Simulation summary

formula & space group & functional & wave-like tunneling fraction of the lattice thermal conductivity at 300 K from the Boltzmann transport equation with r2SCAN [%] & average frequency-normalised phonon linewidth at 300 K (Boltzmann transport, r2SCAN) [%] \\
\hline
BiSb$_{2}$Te$_{3}$ & P$\bar{3}$m1, #164 & Boltzmann equation in r2SCAN+rVV10 & 10.13 & 2.25 \\